DFT results

Within r²SCAN, C(i) diffusion in W (Pm-3n) (highest-energy TS for 3D migration, C neighbors: 5 W) is found to have a shortest carbon-tungsten distance of 1.93 Å, a separation of the carbon atom from the closest ideal C-neighboring tungsten lattice site of 1.51 Å and a C jump distance of 1.91 Å.